PBEsol run on Ca4Ag2AuBi [R-3m] finished: ΔHf = -0.57 eV/atom
PBEsol run on Ba3HfTiMnO9 [P3m1] finished: ΔHf = -3.04 eV/atom
mBEEF run on Rb3CsBr4F4 [No. 38] (remark: doubtful: it includes the strain energy of another functional's geometry) finished: ΔHf = -2.03 eV/atom
BLYP run on Ni2LaSbN [No. 63] finished: ΔHf = -0.64 eV/atom
r2SCAN+D3(BJ) run on ZnSb2 [No. 96] (remark: doubtful: it includes the strain energy of another functional's geometry) finished: ΔHf = -0.04 eV/atom
MS2 run on SiGe5C4 [Cm] (remark: doubtful: it includes the strain energy of another functional's geometry) finished: ΔHf = 0.40 eV/atom
LDA run on Cu3AgCo2 [No. 156] (remark: doubtful: it includes the strain energy of another functional's geometry) finished: ΔHf = 0.16 eV/atom
SevenNet-0 (machine-learned potential) run on Al3Y9SO2 [No. 164] finished: ΔHf = -1.24 eV/atom
rVV10 run on Sn3Zr2S7Se3 [No. 8], 2D form, 1-layer finished: ΔHf = -0.79 eV/atom
LDA run on Al4CuCo3 [No. 123] (remark: doubtful: it includes the strain energy of another functional's geometry) finished: ΔHf = -0.58 eV/atom
r2SCAN+D3(BJ)+SOC run on WIr5Al4 [P4/mmm] (remark: doubtful: it includes the strain energy of another functional's geometry) finished: ΔHf = -0.85 eV/atom
HSE06 run on Cu2Ni12PtAl [No. 139] (remark: doubtful: it includes the strain energy of another functional's geometry) finished: ΔHf = -0.18 eV/atom
HSE06 run on GaCu2Ca2 [No. 71] (remark: doubtful: it includes the strain energy of another functional's geometry) finished: ΔHf = -0.27 eV/atom
LDA run on ZnLiNaO2 [No. 12] (remark: doubtful: it includes the strain energy of another functional's geometry) finished: ΔHf = -1.80 eV/atom
PBEsol run on In3AuCa3Si2 [No. 189] finished: ΔHf = -0.55 eV/atom
HSE06 run on Ti2HfSe [No. 63] (remark: doubtful: it includes the strain energy of another functional's geometry) finished: ΔHf = -0.75 eV/atom
PBEsol+D3 run on Cu2K4AsSb [No. 38] finished: ΔHf = -0.28 eV/atom
r2SCAN run on PdCuZnAl [F-43m] finished: ΔHf = -0.47 eV/atom
HSE06 run on AlTi3Rh6Ir6 [No. 42] finished: ΔHf = -0.76 eV/atom
r2SCAN run on Ga2Al2Ti2CdLi [No. 42] finished: ΔHf = -0.31 eV/atom
r2SCAN+rVV10 run on PtSnZrSe5S [No. 8] finished: ΔHf = -0.82 eV/atom
MACE-MPA-0+D3(BJ) (machine-learned potential) run on Ag3Ca3As2P [No. 189] finished: ΔHf = -0.81 eV/atom
HSE06 run on Hg2Cd2MgS5 [No. 44] finished: ΔHf = -0.73 eV/atom
SevenNet-l3i5 (machine-learned potential) run on InPdSr [No. 62] finished: ΔHf = -0.66 eV/atom